Calculated properties

tetragonal Ti5Mn4Cu (space group P4/mmm, No. 123) | PBEsol | net magnetization: 0.13 μB/atom
rhombohedral RuCo7Si8 (space group R3, No. 146) | HSE06 | density of states within about 0.4 eV of the Fermi energy: 0.312 states/eV per atom
orthorhombic AuGaSe2 (space group Pna21, No. 33) | HSE06 | computed energy gap: 2.18 eV
tetragonal Ga2SnBi2(101) surface (space group I4/mmm, No. 139), 11.2 Å thick film | HSE06 (remark: doubtful: it includes the strain energy of another functional's geometry) | E_surf: 0.34 J/m^2
rhombohedral BaBiO3 (space group R-3, No. 148), point defect As_O, 1 out of 18 | PBEsol | density of states within about 0.4 eV of the Fermi energy: 0.084 states/eV per atom
rhombohedral TiTa3Nb2Ge3 (space group R3, No. 146) | MS1 | formation energy per atom: -0.01 eV atom⁻¹
monoclinic Mg8Rh2Au(001) surface (space group C2/m, No. 12), 6.2 Å thick film | PBEsol | E_surf: 1.14 J/m^2
Ca2Y4Au4ZnAgIn6 (space group Imm2) | PBEsol | density of states within about 0.4 eV of the Fermi energy: 0.376 states/eV per atom | highest Γ-point phonon frequency of the simulation cell: 204.8 cm-1 | ΔH_mix relative to CaY2Au2AgIn3 (Imm2) and CaY2Au2ZnIn3 (Imm2): -2.026 meV atom⁻¹
Al3PAsSb (space group C2221) | PBEsol | computed energy gap: 1.13 eV
rhombohedral Ba3SbO6 (space group R-3, No. 148), point defect Sn_Sb, 1 out of 4 | HSE06 | density of states within about 0.4 eV of the Fermi energy: 0.583 states/eV per atom
tetragonal Ca2Pt3ZnSi4 (space group P-4m2, No. 115) | r²SCAN+SOC | density of states within about 0.4 eV of the Fermi energy: 0.361 states/eV per atom
orthorhombic KLiCu2Br4 (space group I222, No. 23) | PBEsol | formation energy per atom: -1.02 eV atom⁻¹
monoclinic Cu5Pt3Ni6 (space group Cm, No. 8) | PBEsol | average distance from Pt to its 12 nearest neighbors: 2.628 angstrom
rhombohedral Zn2BiSbO6 (space group R-3, No. 148), point defect Se_O, 1 out of 18 | r2SCAN | a-axis lattice constant: 5.360 angstrom | cell length c: 16.95 angstrom | mean dopant–neighbour distance over the 2 closest atoms: 2.590 angstrom | volume change per atom: 6.485 %
CdZn3S3Se (space group P3m1), neutral Cd-on-Zn antisite (next to 1 S and 3 Se), 32-atom cell, from the pure elements | HSE06 (remark: doubtful: it includes the strain energy of another functional's geometry) | formation energy E_f: 0.64 eV
cubic Zr6BiSb (space group Pm-3, No. 200), point defect Sn_Sb, 1 out of 8 | rVV10 | density of states within about 0.4 eV of the Fermi energy: 1.333 states/eV per atom
GdPtSi, slab model of the (110) surface, ~7 Å thick, outermost Pt replaced by Pd | HSEsol | work function Φ: 3.82 eV
Sc2Pt4ZnSi3 (space group P-4m2), neutral Zn-on-Si antisite (8-fold site), 30-atom cell, from the pure elements | MACE-MPA-0 (machine-learned potential) | formation energy E_f: 0.44 eV
monoclinic Pd5Au2Zn2(001) surface (space group C2/m, No. 12), 11.3 Å thick film | vdW-DF3-opt1 (remark: doubtful: it includes the strain energy of another functional's geometry) | E_surf: 1.66 J/m^2
antiperovskite Ni3InN, point defect Cd_In, 1 out of 8 | LDA | density of states within about 0.4 eV of the Fermi energy: 0.522 states/eV per atom
Pd3Ni, slab model of the (0001) surface, ~9 Å thick, outermost Pd replaced by Zn | PBEsol+DMFT | maximum long-time d-shell magnetic moment in the paramagnetic phase: 0.424 μB | largest instantaneous d-electron local moment: 1.000 μB | quasiparticle mass enhancement: 1.931
RaBe2P2 (space group I4/mmm), (100) surface, 11.3 Å film | r2SCAN | ionization potential: 3.94 eV
Ba5SrS6 (space group C2/m) | SevenNet-0 (machine-learned potential) | Debye temperature derived from elastic moduli: 209.5 K
rhombohedral Ti7Co6 (space group R-3m, No. 166) | EAM (force field) (remark: doubtful: it relaxed to a cell whose proportions differ from the given one's by over 8%) | elastic stiffness c44: 26.65 GPa | Voigt-Reuss-Hill Poisson ratio ν_VRH: 0.357 | longitudinal sound velocity vl (polycrystalline): 5.705 km/s | vt (polycrystal): 2.691 km/s | Debye temperature derived from elastic moduli: 370.3 K
Cs2Rb2K4PdPt3Te8 (space group P1) | r2SCAN | atomic volume: 35.2 Å³/atom
tetragonal Ba2Sc2Sb2P (space group I4/mmm, No. 139), point defect Sc_Sb^0, calculated in a cell of 35 atoms | PBEsol | density of states within about 0.4 eV of the Fermi energy: 0.895 states/eV per atom
tetragonal BaAuSn3(100) surface (space group I4mm, No. 107), 5.0 Å thick film | PET-MAD-S 1.6 (machine-learned potential) | E_surf: 0.50 J/m^2
Mg10LaPd2 (space group P-1), neutral Mg vacancy (8-fold site), 26-atom cell, from the pure elements | AM05 (remark: doubtful: it includes the strain energy of another functional's geometry) | formation energy E_f: 0.94 eV
rhombohedral Zr4O (space group R-3, No. 148), point defect V_O^0 (site 2 of 2), 30-site supercell, μ_Zr at the Zr-rich limit | PBEsol | formation energy E_f: 0.05 eV
hR24-WB3 (space group R-3m, No. 166) | SevenNet-0 (machine-learned potential) | minimum optical phonon frequency ω_min at the Γ point (imaginary modes negative): 121.7 cm-1
rhombohedral CaBi2RuO6 (space group R3, No. 146), point defect V_Bi^0 (site 1 of 2), calculated in a cell of 30 atoms | r2SCAN | average outward relaxation of the first-neighbor shell around the defect: 0.276 angstrom | max. displacement of host atoms: 0.977 angstrom
Mg5Sb (space group Cmmm), Sn substituting for Mg (site 2 of 3), 1 in 30 | r2SCAN | density of states within about 0.4 eV of the Fermi energy: 0.384 states/eV per atom